Simulation summary

Compound; Space group; Method; Result
BaV2O10As2; Cc; r²SCAN+U shifted to the HSE06 gap; "refractive index at 589 nm (along b) 1.86; refractive index at 589 nm (at 63° from c) 1.93; refractive index at 589 nm (at 18° from a) 1.94"
Y3GeO5(OH)3; P21/m; r²SCAN shifted to the HSE06 gap; "refractive index at 589 nm (at 50° from c) 1.85; refractive index at 589 nm (along b) 1.86; refractive index at 589 nm (at 35° from a) 1.86"
MnLa4OSe6; P63mc; r²SCAN shifted to the HSE06 gap; "refractive index at 589 nm (across c) 2.82; refractive index at 589 nm (along c) 2.87"
Mg2Ca2As2O; I4/mmm; r²SCAN shifted to the HSE06 gap; "refractive index at 589 nm (across c) 3.24; refractive index at 589 nm (along c) 2.97"
C10H8N14Zn; P-1; r²SCAN+rVV10 shifted to the HSE06 gap; "refractive index at 589 nm (at 25° from a) 1.61; refractive index at 589 nm (at 39° from c) 1.97; refractive index at 589 nm (at 16° from b) 2.21"
WVO4; Pna21; r²SCAN+U shifted to the HSE06 gap; "refractive index at 589 nm (along a) 1.73; refractive index at 589 nm (along b) 2.54; refractive index at 589 nm (along c) 2.37"
praseodymium oxide bromide; P4/nmm; r²SCAN shifted to the HSE06 gap; "refractive index at 589 nm (across c) 2.10; refractive index at 589 nm (along c) 2.04"
C10H7N3; P-1; r²SCAN+rVV10 shifted to the HSE06 gap; "refractive index at 589 nm (nearly perpendicular to the ac plane) 1.54; refractive index at 589 nm (at 9° from a) 1.91; refractive index at 589 nm (at 27° from c) 2.43"